DFT results

compound, system, method, remark, result
clean Si(001) 2×1, "reaction Ge (adatom) + Si (top layer) → Ge (top layer) + Si (adatom) (an adatom's exchange into the top layer), 2.36 nm² cell", transition-state theory on r2SCAN+rVV10, not checked against measurements; a bare dimer is flat rather than buckled in some state; a structure isn't fully relaxed; its electronic state is in doubt; the path was followed in a higher electronic state, log10 of k in 1/s for the activated step at a temperature of 400 °C 6.1; log10 of k in 1/s for the activated step at a temperature of 600 °C 7.6; log10 of k in 1/s for the activated step at a temperature of 800 °C 8.6; log10 of k in 1/s for the activated step at a temperature of 1000 °C 9.2
"OH-terminated α-cristobalite SiO2(101), 4.9 single SiOH/nm²", "reaction O-Hf(C5H5)(NMe2)2* + H → O-Hf(C5H5)(NMe2)* + HNMe2 (ligand's removal by a hydrogen atom; following O-H* + HfCp(NMe2)3 → O-Hf(C5H5)(NMe2)2* + HNMe2; the grafted Hf is bonded to one O of the surface), 1.63 nm² cell", transition-state theory on r2SCAN+rVV10, not checked against measurements; the surface has already gained unpaired spins, log10(k/s⁻¹) from the adsorbed state at 100 °C 9.5; log10(k/s⁻¹) from the adsorbed state at 200 °C 10.3; log10(k/s⁻¹) from the adsorbed state at 300 °C 10.8; log10(k/s⁻¹) from the adsorbed state at 400 °C 11.1
"Si(001)-(2×1):H surface, apart from the reacting sites", "reaction Si2H6(g) → SiH3* + SiH3* (dissociative adsorption; SiH3 goes to the Si atom and SiH3 to the C atom) at the two atoms of one dimer (bare Si and bare C), 2.36 nm² cell", transition-state theory on rev-vdW-DF2//r2SCAN+rVV10, r2SCAN+rVV10 missed its lab check on barriers, log10(k/s⁻¹) from the adsorbed state at 800 °C 9.6; log10(k/s⁻¹) from the adsorbed state at 1000 °C 9.9
"bare Si(001)-(2×1) surface, biaxial strain −3.0%", "reaction Sn (second layer) + Si (top layer) → Sn (top layer) + Si (second layer) (direct exchange between the top two layers; the two bonded atoms swap places directly, with no adatom or vacancy to help), 2.22 nm² cell", transition-state theory on rev-vdW-DF2//r2SCAN+rVV10, not checked against measurements, log10 of k in 1/s for the activated step at a temperature of 400 °C 7.1; log10 of k in 1/s for the activated step at a temperature of 600 °C 8.5; log10 of k in 1/s for the activated step at a temperature of 800 °C 9.4; log10 of k in 1/s for the activated step at a temperature of 1000 °C 10.0
Ru(0001) with 4.0 Cl per nm² on its terrace, "etch step *RuO2 + *Cl → RuO2Cl(g) (the Ru is an adatom, and takes Cl from the terrace), 1.01 nm² cell", transition-state theory on r2SCAN+rVV10, not checked against measurements; a higher saddle may lie on the way; the products lie above the transition state, "log10 of the rate constant of the barrier-crossing step at 25 °C, with k in s⁻¹ 1.9; log10 of the rate constant of the barrier-crossing step at 250 °C, with k in s⁻¹ 6.7; log10 of the rate constant of the barrier-crossing step at 600 °C, with k in s⁻¹ 9.2"
Si(001)-(2×1):H, "reaction GeH2(g) + H* → GeH3* (insertion in a surface bond) at a surface Si atom, 2.36 nm² cell", transition-state theory on r2SCAN+rVV10, not checked against measurements, log10(k/s⁻¹) from the adsorbed state at 400 °C 12.2
"hydroxylated α-Al2O3 substrate, (0001) face, bridging OH site density 15.3 nm⁻²", "reaction O-H* + Hf(NEtMe)4 → O-Hf(NEtMe)3* + HNEtMe (first ligand exchange), 1.37 nm² cell", transition-state theory on ωB97M-V//r2SCAN+rVV10, r2SCAN+rVV10 missed its lab check on barriers, log10(k/s⁻¹) from the adsorbed state at 100 °C 6.6; log10(k/s⁻¹) from the adsorbed state at 200 °C 7.9; log10(k/s⁻¹) from the adsorbed state at 300 °C 8.7; log10(k/s⁻¹) from the adsorbed state at 400 °C 9.3
Ti(0001) bearing 5.1 terrace Cl per nm², "etch step *TiCl3 + *Cl → TiCl4(g) (the Ti is an adatom, and takes Cl from the terrace), 1.19 nm² cell", transition-state theory on rev-vdW-DF2//r2SCAN+rVV10, not checked against measurements; its electronic state is in doubt; r2SCAN+rVV10's magnetism here may be an artefact; the products lie above the transition state, "log10 of the rate constant of the barrier-crossing step at 25 °C, with k in s⁻¹ 4.9; log10 of the rate constant of the barrier-crossing step at 250 °C, with k in s⁻¹ 8.4; log10 of the rate constant of the barrier-crossing step at 600 °C, with k in s⁻¹ 10.3"
"Si(001) 2×1 surface, H-terminated away from the reaction site, with one As atom immediately beneath the site", "reaction Cl* + H* → HCl(g) (recombinative desorption) at neighbouring atoms of two dimers in one row (Si-Cl and Si-H), 2.36 nm² cell", transition-state theory on r2SCAN+rVV10, this method missed its lab check on barriers; the products lie above the transition state, log10 of k in 1/s for the activated step at a temperature of 400 °C -1.7; log10 of k in 1/s for the activated step at a temperature of 600 °C 1.7; log10 of k in 1/s for the activated step at a temperature of 800 °C 3.9; log10 of k in 1/s for the activated step at a temperature of 1000 °C 5.4
bare monoclinic HfO2(-111), "reaction MoF6 → MoF5* + F* (dissociative adsorption), 1.31 nm² cell", transition-state theory on RPBE//r2SCAN+rVV10, r2SCAN+rVV10 missed its lab check on barriers; a higher saddle may lie on the way; a lower path may exist; the saddle covers only a later part of the step, "base-10 logarithm of the rate constant (s⁻¹) at 100 °C, with the start of the path as the reference state -4.4; base-10 logarithm of the rate constant (s⁻¹) at 200 °C, with the start of the path as the reference state -1.0; base-10 logarithm of the rate constant (s⁻¹) at 300 °C, with the start of the path as the reference state 1.2; base-10 logarithm of the rate constant (s⁻¹) at 400 °C, with the start of the path as the reference state 2.8"
H-terminated Ge(111) except at the reaction site, "reaction CH3* + H* → CH4(g) (recombinative desorption) at two neighbouring top atoms (Ge-CH3 and Ge-H), 1.25 nm² cell", transition-state theory on HSE06-D3(BJ)//r2SCAN+rVV10, r2SCAN+rVV10 missed its lab check on barriers, log10 of k in 1/s for the activated step at a temperature of 300 °C -9.9; log10 of k in 1/s for the activated step at a temperature of 400 °C -6.4; log10 of k in 1/s for the activated step at a temperature of 500 °C -3.9
Pt(111) bearing 0.9 terrace F per nm², "etch step *Pt + *F → PtF(g) (the Pt is an adatom, and takes F from the terrace), 1.07 nm² cell", transition-state theory on RPBE//r2SCAN+rVV10, not checked against measurements; another form of the site takes a further ligand with no barrier; its electronic state is in doubt; the products lie above the transition state; the saddle may be that of another motion, "log10 of the rate constant of the barrier-crossing step at 25 °C, with k in s⁻¹ 6.6; log10 of the rate constant of the barrier-crossing step at 250 °C, with k in s⁻¹ 9.1; log10 of the rate constant of the barrier-crossing step at 600 °C, with k in s⁻¹ 10.4"
Mo(110) bearing 0.9 terrace F per nm², "etch step *MoO + *F → MoOF(g) (the Mo is an adatom, and takes F from the terrace), 1.12 nm² cell", transition-state theory on rev-vdW-DF2//r2SCAN+rVV10, not checked against measurements; a higher saddle may lie on the way; the products lie above the transition state, "log10 of the rate constant of the barrier-crossing step at 25 °C, with k in s⁻¹ 8.7; log10 of the rate constant of the barrier-crossing step at 250 °C, with k in s⁻¹ 10.5; log10 of the rate constant of the barrier-crossing step at 600 °C, with k in s⁻¹ 11.5"
Nb(110) with 7.3 F per nm² on its terrace, "etch step *NbF3 + *F → NbF4(g) (the Nb is an adatom, and takes F from the terrace), 1.23 nm² cell", transition-state theory on rev-vdW-DF2//r2SCAN+rVV10, not checked against measurements; the products lie above the transition state; the saddle may be that of another motion, "log10 of the rate constant of the barrier-crossing step at 25 °C, with k in s⁻¹ 8.4; log10 of the rate constant of the barrier-crossing step at 250 °C, with k in s⁻¹ 10.5; log10 of the rate constant of the barrier-crossing step at 600 °C, with k in s⁻¹ 11.6"
"clean Si(001)-2×1, with its top layer of As", "reaction Al (adatom) + As (top layer) → Al (top layer) + As (adatom) (an adatom's exchange into the top layer), 2.36 nm² cell", transition-state theory on r2SCAN+rVV10, not checked against measurements; a lower path may exist, log10 of k in 1/s for the activated step at a temperature of 400 °C 1.4; log10 of k in 1/s for the activated step at a temperature of 600 °C 3.9; log10 of k in 1/s for the activated step at a temperature of 800 °C 5.5; log10 of k in 1/s for the activated step at a temperature of 1000 °C 6.5
bare InN(10-10) surface, "reaction Ga (adatom) + In (top layer) → Ga (top layer) + In (adatom) (an adatom's exchange into the top layer), 1.61 nm² cell", transition-state theory on r2SCAN+rVV10, not checked against measurements, log10 of k in 1/s for the activated step at a temperature of 400 °C 4.2; log10 of k in 1/s for the activated step at a temperature of 550 °C 5.6; log10 of k in 1/s for the activated step at a temperature of 700 °C 6.5